Computed values

Formula & Space group & Case & Method & Remark & Change in the relaxed work of separation per Rh atom (its segregation energy from the crystal to the new surface, negative if it embrittles) [eV] & Relative change in the relaxed work of separation (from the pure crystal's) [%] \\
\hline
Cu & Fm-3m & (100) cleavage with Rh replacing Cu atoms at the fracture plane, Rh coverage 3.92 atoms nm⁻² or 1 per 4 primitive 1×1 cells, no net cell charge, cleavage through a 1.79 Å interlayer gap & r²SCAN+rVV10 on r²SCAN geometries & the same calculation in r2SCAN missed its lab check & 0.38 & 5.9 \\